First-principles data

Task: estimate the PET-OMat-S (machine-learned potential) result for tetragonal MgGaN (space group P4/nmm, No. 129).
Answer: formation energy from the elements -0.5 eV atom⁻¹

Q: What does DFT (PBEsol) give for Sc3Al2N5 (space group I4/mmm)?
A: The formation energy from the elements is -1.7 eV atom⁻¹.